{"compound": "bare rutile TiO2(110)", "system": "ordered monolayer of the carboxylic acid C12H24O3 (R-COOH → RCOO* + H*, R = 11-hydroxyundecyl, H* on a surface anion), areal density 5.23 nm⁻², 2-molecule supercell", "method": "rev-vdW-DF2", "remark": "sensitive to the slab's thickness; not every molecule is bonded to the surface; protons moved, so the layer isn't quite the equation's product", "number of gauche defects in the tails [per cell]": 0, "mean number of adsorbate–substrate bonds [per molecule]": 1, "mean molecule–substrate oxygen–titanium bond distance [angstrom]": 2.06}
{"compound": "clean Ti(0001)", "system": "ordered monolayer of the phosphonic acid C12H27O3P (R-PO(OH)2 → RPO3H* + ½ H2, R = dodecyl), areal density 3.37 nm⁻², 1-molecule supercell", "method": "rev-vdW-DF2", "remark": "r2SCAN+rVV10's magnetism here may be an artefact; without spin, though the layer may be magnetic", "number of gauche defects in the tails [per cell]": 0, "mean number of adsorbate–substrate bonds [per molecule]": 4, "mean molecule–substrate oxygen–titanium bond distance [angstrom]": 2.20}